Computed values

Zr2SSeTe2 in P3m1 by HSE06+D3(BJ) => atomic volume 25.3 Å³/atom
Mg3Cd2ZnSe6 in #156, at the lattice parameters of Mg3Cd2ZnS6 by HISS => calculated direct gap Eg,dir 2.860 eV
La2NiCuGe2 in #187 by PBEsol => C33 116.9 GPa, C44 42.67 GPa, ħω_p (directional average) 2.980 eV, bare in-plane plasma frequency ωp,ab 3.569 eV, intraband plasma frequency ωp (E ∥ c) 1.079 eV, ⟨ρλ⟩ (orientational average) 25.18 10⁻¹⁶ Ω m²
Y3LuCo4 in Cm, at 7.5 GPa by PET-MAD-S 1.6 (machine-learned potential) => minimum optical phonon frequency ω_min at the Γ point (imaginary modes negative) 88.44 1/cm
ZrTi2CdIn2 in #139, at the lattice parameters of ZrTi2ZnIn2 by PET-OMat-S (machine-learned potential) (remark: without LO-TO splitting) => highest Γ-point phonon frequency 254 1/cm
La2In2O2Se3S in #26 by r2SCAN+D3(BJ) => atomic volume 21.2 Å³/atom
Ta2W4Mo in #166, -0.8% strain applied along the [0001] axis by PBEsol => atomic volume 16.1 Å³/atom
1T-stannic selenide in #164, -1.5% biaxial strain parallel to (0001) by GW (G0W0@HSE06) => calculated direct gap Eg,dir 2.075 eV [measured: unstrained SnSe2 (CdI2 type, P-3m1): smallest direct gap = 1.97 eV (single crystal, 77 K, allowed direct transitions, optical absorption edge)]